InYF6 in P4/mmm, -0.75% (110) biaxial strain by DFT-r2SCAN -> electron effective mass m* 0.59 m_e